- TlCrOsO6 in P312, (11-20) surface, 5.1 Å film: PBEsol E_vac − E_CBM 5.0 eV
- La2PdCu3Al4 intermetallic in P-4m2, No. 115, Sn substitutional on Al (Sn_Al) (site 1 of 3), on 1 of 16 sublattice sites: r2SCAN density of states within about 0.4 eV of the Fermi energy 0.594 states/eV per atom
- Pt8Ag intermetallic in P-31m, No. 162, (0001) surface plane, t_film = 20.4 Å: r2SCAN avg. NN distance r_NN 2.776 angstrom, slab thickness between the outermost nuclei 18.25 angstrom, shortest interatomic distance 2.764 angstrom
- Hf3C2Sb in P63/mmc, neutral Sb-on-Hf antisite (3-fold site), 48-atom cell: HSE06 density of states within about 0.4 eV of the Fermi energy 0.267 states/eV per atom